When an N atom (bonded to O and Si of the surface) of adsorbed atomic N on amorphous SiO2 with 4.1 Si-CH3 per nm² (coverage 0.69 per nm²) is calculated with PBEsol ΔSCF on r²SCAN+rVV10 geometries (remark: its lab check passed, but had no case like this; one small patch, and a learned potential made the glass; at best metastable, as a reacted form is lower; a bond of the surface opens; less sure, as electrons probably drifted into a level that the hole pulls down; about the mean of a spin-split line), the EB(N 1s) (adsorbate-free surface E_vac = 0, calibrated to one experimental line) is 404.34 eV.